Simulation summary

When Tm2Fe2Si2C (C2/m) is calculated with r2SCAN meta-GGA, the average Bader charge of Tm is 1.66 e, the average Bader charge of Fe is -0.19 e, the average Bader charge of Si is -0.73 e and the average Bader charge of C is -1.49 e.
When Sr2Ag5Zn4 (Fmmm) is calculated with r2SCAN meta-GGA, the average Bader charge of Sr is 1.40 e, the average Bader charge of Ag is -0.51 e and the average Bader charge of Zn is -0.06 e.
When Cu2HgGeTe3S (Cm) is calculated with r2SCAN+rVV10, the average Bader charge of Cu is 0.31 e, the average Bader charge of Hg is 0.24 e, the average Bader charge of Ge is 0.63 e, the average Bader charge of Te is -0.24 e and the average Bader charge of S is -0.76 e.
We ran r2SCAN meta-GGA on ZrCo3B (Pm-3m) and found that its average Bader charge of Zr is 1.68 e, its average Bader charge of Co is -0.37 e and its average Bader charge of B is -0.57 e.